First-principles data

When Al-site Y neighboring Al-site Y (Y_Al–Y_Al) in alpha-Al2O3 (R-3c, rhombohedral) (charge +1, spin 1/2, about C1 symmetry, nucleus: Al with 6 O at 1.82 to 2.01 Å, 2.01 Å from the atom with the most spin) is calculated with DFT-HSE06 (remark: the isotropic part lacks core polarization), the aluminum-27 A-tensor principal value closest to zero is -8.73 MHz, the aluminum-27 A-tensor principal value ranked second by magnitude is -14.7 MHz and the largest-magnitude principal value of the ²⁷Al hyperfine tensor is -14.8 MHz.
We ran DFT-HSE06 on Al-site Be neighboring Al-site Ge (Be_Al–Ge_Al) in wurtzite AlN (P63mc, hexagonal) (charge -1, spin 1/2, about Cs symmetry, nucleus: Al with 4 N at 1.86 to 1.90 Å, 3.16 Å from the atom with the most spin, mean of 2 alike) (remark: this charge is never the stable one; rough, as it's sensitive to the k-mesh; the isotropic part lacks core polarization) and found that its aluminum-27 A-tensor principal value closest to zero is 11.8 MHz, its aluminum-27 A-tensor principal value ranked second by magnitude is 12.3 MHz and its largest-magnitude principal value of the ²⁷Al hyperfine tensor is 16.4 MHz.